{"compound": "ZnBaGeSe4", "space_group": "Ama2", "system": "600 K", "method": "r2SCAN+rVV10", "κ_lat [W/mK]": 0.99, "kL (no isotope scattering) [W/mK]": 0.99, "lattice thermal conductivity κL for 100 nm grains [W/mK]": 0.79, "lattice heat diffusivity [mm²/s]": 0.69, "CV per unit volume [MJ/(m³ K)]": 1.43, "heat-capacity-weighted phonon–phonon linewidth in per cent of frequency": 4.1}
{"compound": "Mg2FeAsO6", "space_group": "R3", "system": "at 300 K", "method": "r2SCAN+U", "lattice thermal conductivity along the a axis [W/mK]": 12, "LTC along the b-axis [W/mK]": 12, "lattice thermal conductivity κl in the c direction [W/mK]": 12}
{"compound": "FeCa2N2", "space_group": "C2/m", "system": "600 K", "method": "DFT (r2SCAN)", "κ_lat [W/mK]": 4.7, "kL (no isotope scattering) [W/mK]": 4.8, "lattice thermal conductivity κL for 100 nm grains [W/mK]": 3.6, "lattice heat diffusivity [mm²/s]": 1.9, "CV per unit volume [MJ/(m³ K)]": 2.51, "heat-capacity-weighted phonon–phonon linewidth in per cent of frequency": 3.4}
{"compound": "chlorspodiosite (Ca2PO4Cl)", "system": "300 K", "method": "DFT (r2SCAN)", "lattice thermal conductivity along the a axis [W/mK]": 2.2, "LTC along the b-axis [W/mK]": 3.9, "lattice thermal conductivity κl in the c direction [W/mK]": 2.4}
{"compound": "HgNa2O2", "space_group": "I4/mmm", "system": "300 K", "method": "DFT (r2SCAN)", "κ_lat [W/mK]": 6.2, "kL (no isotope scattering) [W/mK]": 6.2, "lattice thermal conductivity κL for 100 nm grains [W/mK]": 4.4, "lattice heat diffusivity [mm²/s]": 2.6, "CV per unit volume [MJ/(m³ K)]": 2.36, "heat-capacity-weighted phonon–phonon linewidth in per cent of frequency": 3.0}
{"compound": "PtCuTeO6", "space_group": "C2/c", "system": "300 K", "method": "DFT (r2SCAN)", "lattice thermal conductivity along the a axis [W/mK]": 12, "LTC along the b-axis [W/mK]": 14, "lattice thermal conductivity κl in the c direction [W/mK]": 5.1}
{"compound": "YSb3O9", "space_group": "P21/m", "system": "at 600 K", "method": "DFT (r2SCAN)", "lattice thermal conductivity along the a axis [W/mK]": 5.7, "LTC along the b-axis [W/mK]": 7.2, "lattice thermal conductivity κl in the c direction [W/mK]": 5.3}
{"compound": "GaAgTeSe", "space_group": "Cc", "system": "300 K", "method": "r2SCAN+rVV10", "κ_lat [W/mK]": 0.94, "kL (no isotope scattering) [W/mK]": 0.95, "lattice thermal conductivity κL for 100 nm grains [W/mK]": 0.73, "lattice heat diffusivity [mm²/s]": 0.65, "CV per unit volume [MJ/(m³ K)]": 1.46, "heat-capacity-weighted phonon–phonon linewidth in per cent of frequency": 4.2}